Simulation summary

Task: estimate the r2SCAN+rVV10 result for the etch step (*N)2(*NH)Hf(NH2) + HCl(g) → (*N)2(*NH)HfCl + NH3(g) (HCl replacing NH2; Hf in place of the reacting Si atom; the site also has a dative bond to *NH) on NH₂/NH-terminated β-Si₃N₄(0001) (6.0 NH₂/nm², 6.0 NH/nm²) (simulation box with 1.50 nm² in-plane area).
Answer: Δμ per cell along the outward normal (final minus initial surface, any gaseous product removed) -0.38 e Å